Simulation summary

We ran DFT-PBEsol on AgIn2S3I [Cm] and found that its volume is 27.2 Å³ per atom.
We ran DFT-HSE06 on HfMoVN3 [Imm2] and found that its volume is 10.2 Å³ per atom.
When MgZr2Sn [I4/mmm] is calculated with DFT-PBEsol, the volume is 21.0 Å³ per atom.
We ran LAK on Mg2AuAg [Fm-3m] (initialized in the I4/mmm phase) and found that its volume is 18.4 Å³ per atom.